Calculated properties

According to DFT (r2SCAN), the (11-3) facet of monoclinic Mo2N3 (molybdenum nitride) (C2/m) has a specific surface energy of 2.4 J m-2. At the DFT (r2SCAN) level, tetragonal SmOsSi3 (samarium osmium silicide) (I4mm) (remark: 4f levels left out) shows a theoretical E_gap of 0.0 eV. According to DFT (r2SCAN), hexagonal CuScSe2 (copper scandium selenide) (P63mc) has a ρ_calc of 5.29 g/cm³, an energy relative to the most stable decomposition products of 14 meV atom⁻¹ and a cohesive energy (E_coh) of 4.52 eV atom⁻¹. As measured, CuScSe2 (trigonal, P-3) has a density of 5.39 g/cm³ (X-ray). According to r2SCAN+rVV10, hexagonal CsYO2 (cesium yttrium oxide) (P63/mmc) has a formation enthalpy of -3.0 eV atom⁻¹. At the HSE (33% exact exchange) defect energies in mass action level, a crystal of GaAs with beryllium doping of 10^20.7 per cm³, thermally annealed at 550 °C following 1000 °C growth at anion share 0.65 under hydrogen at 10^−1 bar (remark: in holes, at the solubility limit) shows a log10 of the maximum achievable doping in cm⁻³ of 20.15. According to r2SCAN+rVV10, rhombohedral Sc2CBr2 (R-3m) has an exfoliation energy (E_exf) of 16.5 meV/Å^2. At the PBE segregation energy in McLean's isotherm level, Cu–0.15 at.% Nb alloy (90 nm grain size, Σ5(310) GBs) shows a solute remaining in the grains of 0.022 at%. According to DFT (r2SCAN), hexagonal ScNi3 intermetallic (P63/mmc) has a largest site-resolved magnetic moment of 0.27 Bohr magnetons, a μ_0M_s of 0.13 T and an abs(P(E_F)) of 74 %. According to r2SCAN+rVV10, MgSnI4 (P3m1) has a ρ_calc of 4.86 g/cm³ and a cohesive energy (E_coh) of 2.67 eV atom⁻¹. According to LDA, Mg in Al at 220 °C and +0.6 GPa (remark: positive pressure is hydrostatic tension) has an exchange barrier of 0.434 eV, a relaxation volume per solute atom of 4.55 Å³, a frequency prefactor of 5.34 THz and a log10 of the solute diffusion coefficient in cm²/s of -14.17. At the DFT (r2SCAN) level, trigonal ScHf5As6Se12 (P31m) shows a volume per atom of 26 Å³/atom. According to DFT (r2SCAN), tetragonal LiLuO2 (lithium lutetium oxide) (I41/amd) has a theoretical E_gap of 4.7 eV. According to DFT-PBE, the (001) facet of tetragonal LaNi2P2 (lanthanum nickel phosphide) (I4/mmm) (no spin) has a specific surface energy of 1.1 J m-2. According to r2SCAN+rVV10, orthorhombic Be4GaSbTe4 (Imm2) has a ρ_calc of 5.19 g/cm³, an energy relative to the most stable decomposition products of 44 meV atom⁻¹ and a cohesive energy (E_coh) of 3.50 eV atom⁻¹. According to DFT (r2SCAN), La2TbAl6 (P6/mmm) has a volume per atom of 23 Å³/atom. At the DFT (r2SCAN) level, NiCuAl4 (P4/mmm) shows a volume per atom of 15 Å³/atom. According to DFT (r2SCAN), the (010) surface of TaON (Pca21) has a specific surface energy of 1.6 J m-2. According to DFT (r2SCAN), GdAl4 (Imma) has a largest site-resolved magnetic moment of 7.16 Bohr magnetons, a μ_0M_s of 0.00 T, an abs(P(E_F)) of 0.0 % and a ferromagnetic stabilization energy relative to the lowest competing magnetic order of -34 meV per magnetic atom. According to DFT-PBE, PtIn (P6/mmm) has a magnetic moment of 0.0 Bohr magnetons per atom. At the the Bethe-Salpeter equation (on r2SCAN's bands) level, monoclinic Na4MgHgF8 (sodium magnesium mercury fluoride) (P2/m) (gap: G0W0) shows a S_1 exciton binding energy (BSE) of 2.496 eV, a splitting between the lowest singlet and the lowest bright exciton of 1397 meV and a ΔE_ST of 478.7 meV. According to r2SCAN+rVV10, tetragonal LiBeAs (lithium beryllium arsenide) (P4/nmm) has a ρ_calc of 3.52 g/cm³, an energy relative to the most stable decomposition products of -122 meV atom⁻¹ and a cohesive energy (E_coh) of 3.43 eV atom⁻¹. As measured, it has a density of 3.41 g/cm³ (ZrSiS type, single crystal). At the DFT-PBE level, B2 YCd shows a formation enthalpy of -0.4 eV atom⁻¹. At the PBEsol level, HfO2: the (−111) surface of monoclinic HfO2 with 2 F and 2 H added, and 1 O removed, structure 59d949 shows an E_rel (start = 0) of -2.82 eV. According to DFT (r2SCAN), monoclinic Sr3Ca5Hf4O16 (strontium calcium hafnium oxide) (C2) has a r2SCAN electronic dielectric constant of 3.45.